{"formula": "monoclinic NiPS₃ (nickel phosphorus trisulfide)", "sg": "C2/m", "xc": "BLYP", "remark": "it relaxed far from the starting structure", "average volume per atom [A^3/atom]": 38.6}